LAK on r²SCAN geometries gives a Ga atom (with a share of the trapped electrons; neighbours O at 1.85, 1.86 and 1.97 Å; nearest metal Ga at 2.67 Å; 1.67 Å from the defect) at an O vacancy (charge 0; the missing O was bonded to 2 Ga and 1 Zn; nearest metals Ga at 1.6 Å, Ga at 1.7 Å, Zn at 2.6 Å, Ga at 3.3 Å and Zn at 3.5 Å) in a-InGaZnO4 (low density, 5.24 g/cc) (remark: such values missed their lab check; a learned potential made the glass) a NQCC C_Q for Ga-71 of 10.0 MHz and a η_Q of 0.12.